First-principles data

Crystal & Case & Functional & Remark & Length of the new Al-F bond in the product [Å] & Length of the new O-H bond in the product [Å] \\
\hline
amorphous Al$_{2}$O$_{3}$ with a surface F coverage of 7.2 nm⁻² & etch step *AlF2 + *O + HF(g) + H2O(g) → *AlF2-F + *O-H + H2O(g), where F is shared with Al (HF splitting its H-F bond over AlF2 and O, with H2O as the proton's relay), at a site with one Al that starts bonded to F at 1.65, F at 1.72, O at 1.79 and O at 1.82 Å, 1.11 nm² cell & r2SCAN+rVV10 & one patch of a glass that a learned potential made; one site of one small amorphous model; other bonds change too; the surface is metastable, as it has a lower form & 1.76 & 0.98 \\